BaCu2O2 in I41/amd, B substituting for Cu, 1 in 12 | MS0 (remark: doubtful: it includes the strain energy of another functional's geometry) | substitution energy -0.73 eV
tetragonal Ag1 Ga1 Te2 in I-42d, Ge<sub>Ga</sub>, sublattice concentration 1/8 | r²SCAN | substitution energy 1.54 eV
triclinic Si5 Sn2 in P1, P<sub>Si</sub> (site 7 of 10), sublattice concentration 1/20 | PET-MAD-S 1.6 (machine-learned potential) | substitution energy 0.25 eV
trigonal As3 B4 Ga2 Sb3 in P3m1, Al<sub>B</sub> (site 3 of 4), sublattice concentration 1/12 | SCAN (remark: doubtful: it includes the strain energy of another functional's geometry) | substitution energy -0.01 eV
monoclinic Ca1 Ru1 Zn1 in C2/m, Zr<sub>Ca</sub>, sublattice concentration 1/12 | PBEsol | substitution energy -0.21 eV
monoclinic Co3 O6 Y1 in C2/m, Ir<sub>Co</sub> (site 1 of 2), sublattice concentration 1/9 | HSE06 (remark: doubtful: it includes the strain energy of another functional's geometry) | substitution energy 2.55 eV
trirutile MgTa<sub>2</sub>O<sub>6</sub>, Sc<sub>Ta</sub>, sublattice concentration 1/8 | PBEsol | substitution energy 3.55 eV
trigonal Cr1 Mo7 N8 in P3m1, In<sub>Mo</sub> (site 3 of 3), sublattice concentration 1/14 | HSE06 (remark: doubtful: it includes the strain energy of another functional's geometry) | substitution energy 2.05 eV
chalcopyrite ZnGeAs<sub>2</sub>, B<sub>Ge</sub>, sublattice concentration 1/8 | PBEsol | substitution energy 0.99 eV
Pd3Ag7 in P-1, Pt substituting for Ag (site 3 of 4), 1 in 21 | r2SCAN+SOC (remark: doubtful: it includes the strain energy of another functional's geometry) | substitution energy 0.10 eV
orthorhombic Cu3 Sb1 Se4 in Pmn2<sub>1</sub>, P<sub>Se</sub> (site 1 of 3), sublattice concentration 1/16 | MS-B86bl (remark: doubtful: it includes the strain energy of another functional's geometry) | substitution energy 0.55 eV
Ge2Sb4S3Te5 in Cm, Cu substituting for Ge (site 2 of 2), 1 in 6 | r2SCAN+rVV10 | substitution energy 0.51 eV